When tetragonal W2Al in I4/mmm (at the lattice parameters of V2Al) is calculated with r²SCAN, the average nearest-neighbor distance is 2.609 angstrom and the W-site bond length averaged over the 14 nearest neighbours is 2.804 angstrom.
We ran r²SCAN on Cu2GeS3 in P31m (on the lattice of Cu2GeSe3) (remark: doubtful: a control may not isolate what it is meant to, or may not be quite as described) and found that its D(E) averaged from about 0.4 eV below to about 0.4 eV above EF is 0.431 states/eV per atom.
We ran GGA-PBEsol on monoclinic ScAlPAs in Cc and found that its volume is 23.8 Å^3/atom.
We ran GGA-PBEsol on orthorhombic TiV2O4 in Imma and found that its net magnetic moment μ is 0.00 μ_B/atom.
When hexagonal TiZrWN3 in P-6 is calculated with GGA-PBEsol, the D(E) averaged from about 0.2 eV below to about 0.2 eV above EF is 0.519 states/eV per atom, the shear modulus (VRH average) is 191.2 GPa, the VRH-averaged elastic modulus E is 474.0 GPa, the elastic tensor component C11 is 532.1 GPa, the elastic tensor component C12 is 206.2 GPa and the elastic tensor component C13 is 124.2 GPa.
When cubic Mo6IrCu in Pm-3 is calculated with GGA-PBEsol, the lowest q = 0 optical phonon frequency ν_opt (minus sign if imaginary) is 84.86 cm^-1.
When KCaAt3 in P63/mmc is calculated with GGA-PBEsol, the CBM effective mass is 0.25 mₑ.
We ran PET-OMat-S (machine-learned potential) on tetragonal Hf2WAu in P4/mmm and found that its elastic tensor component C44 is 63.59 GPa, its Voigt-Reuss-Hill Poisson ratio ν_VRH is 0.348, its speed of sound (longitudinal, polycrystalline) is 3.704 km s⁻¹, its transverse acoustic velocity vT in polycrystalline form is 1.790 km s⁻¹ and its elastic Debye temperature θD is 224.2 K.
When Nb5TiCN5 in P3m1 is calculated with r²SCAN, the mass per unit volume is 7.632 g/cm3, the average nearest-neighbor distance is 2.210 angstrom, the a is 2.962 angstrom, the unit-cell edge length c is 17.02 angstrom and the Ti-site bond length averaged over the 6 nearest neighbours is 2.184 angstrom.
When orthorhombic Sc2AlN3 in Immm ([001] axis strained uniaxially by -0.5%) is calculated with PET-MAD-S 1.6+D3(BJ) (machine-learned potential), the volume is 10.2 Å^3/atom.
When tetragonal HfNi2Cu in I4/mmm is calculated with MACE-MPA-0 (machine-learned potential), the K0 is 166 GPa.
When cubic trisodium antimonide (biaxial ε∥ = +1.5%, (001) plane) is calculated with PET-MAD-S 1.6 (machine-learned potential), the energy difference ΔE with respect to the unstrained lattice is 0.442 meV per atom and the mean in-plane normal stress in the tension-positive convention is 0.196 GPa.
We ran HSE on monoclinic AlBN2 in Cm and found that its calculated band gap Eg is 4.22 eV.
We ran GGA-PBEsol on Fe6InPb5 in Imm2 and found that its enthalpy of mixing ΔH_mix from the P6/mmm end members FeIn and FePb is -16.56 meV per atom, its Voigt-Reuss-Hill Poisson ratio ν_VRH is 0.274, its speed of sound (longitudinal, polycrystalline) is 3.696 km s⁻¹, its transverse acoustic velocity vT in polycrystalline form is 2.061 km s⁻¹ and its elastic Debye temperature θD is 257.3 K.
When cubic MgNi2Al in Fm-3m is calculated with r²SCAN, the D(E) averaged from about 0.2 eV below to about 0.2 eV above EF is 0.559 states/eV per atom, the Fermi-surface average of vF is 5.653 10⁵ m/s, the shear modulus (VRH average) is 61.36 GPa, the VRH-averaged elastic modulus E is 160.2 GPa, the elastic tensor component C11 is 174.4 GPa and the elastic tensor component C12 is 118.4 GPa.
We ran DFT-LDA on monoclinic nickel thioindate (NiIn2S4) in C2/m and found that its net magnetic moment μ is 0.00 μ_B/atom.